DFT results

* amorphous Ga-Zn oxide (Ga:Zn = 5:1), Ga atom (bonded to 5 O at 1.83 to 2.03 Å), defect-free, quenched sample 5: HSE06 on r²SCAN geometries (remark: such values missed their lab check; a learned potential made the glass) quadrupole coupling C_Q of ⁷¹Ga 18.5 MHz